Computed values

an isolated pair of neutral H and Lu atoms, lowest electronic state found, classical scattering by the repulsive part of the potential, by centre-of-mass energy
functional: scalar-relativistic r2SCAN
remark: not checked against measurements
momentum transfer cross-section σmt at a collision energy of 100 eV: 1.16 Å²
momentum transfer cross-section σmt at a collision energy of 300 eV: 0.563 Å²
momentum transfer cross-section σmt at a collision energy of 1000 eV: 0.220 Å²
momentum transfer cross-section σmt at a collision energy of 3000 eV: 0.0815 Å²

isolated neutral Ag–Lu atom pair, lowest electronic state found, classical scattering by the repulsive part of the potential, by centre-of-mass energy
functional: scalar-relativistic LDA
remark: not checked against measurements
momentum transfer cross-section σmt at a collision energy of 100 eV: 4.95 Å²
momentum transfer cross-section σmt at a collision energy of 300 eV: 3.26 Å²
momentum transfer cross-section σmt at a collision energy of 1000 eV: 1.93 Å²
momentum transfer cross-section σmt at a collision energy of 3000 eV: 1.09 Å²

isolated neutral Ca–Cs atom pair, lowest electronic state found, classical scattering by the repulsive part of the potential, by centre-of-mass energy
functional: scalar-relativistic Hartree-Fock
remark: not checked against measurements
momentum transfer cross-section σmt at a collision energy of 100 eV: 5.48 Å²
momentum transfer cross-section σmt at a collision energy of 300 eV: 3.11 Å²
momentum transfer cross-section σmt at a collision energy of 1000 eV: 1.50 Å²
momentum transfer cross-section σmt at a collision energy of 3000 eV: 0.741 Å²

isolated neutral P–Co atom pair, lowest electronic state found, classical scattering by the repulsive part of the potential, by centre-of-mass energy
functional: scalar-relativistic ωB97M-V
remark: not checked against measurements
momentum transfer cross-section σmt at a collision energy of 100 eV: 2.83 Å²
momentum transfer cross-section σmt at a collision energy of 300 eV: 1.75 Å²
momentum transfer cross-section σmt at a collision energy of 1000 eV: 0.882 Å²
momentum transfer cross-section σmt at a collision energy of 3000 eV: 0.410 Å²

isolated neutral Na–Bi atom pair, lowest electronic state found, classical scattering by the repulsive part of the potential, by centre-of-mass energy
functional: scalar-relativistic Hartree-Fock
remark: not checked against measurements
momentum transfer cross-section σmt at a collision energy of 100 eV: 4.06 Å²
momentum transfer cross-section σmt at a collision energy of 300 eV: 2.45 Å²
momentum transfer cross-section σmt at a collision energy of 1000 eV: 1.24 Å²
momentum transfer cross-section σmt at a collision energy of 3000 eV: 0.613 Å²

isolated neutral K–Br atom pair, lowest electronic state found, classical scattering by the repulsive part of the potential, by centre-of-mass energy
functional: scalar-relativistic ωB97M-V
remark: not checked against measurements
momentum transfer cross-section σmt at a collision energy of 100 eV: 4.25 Å²
momentum transfer cross-section σmt at a collision energy of 300 eV: 2.45 Å²
momentum transfer cross-section σmt at a collision energy of 1000 eV: 1.17 Å²
momentum transfer cross-section σmt at a collision energy of 3000 eV: 0.566 Å²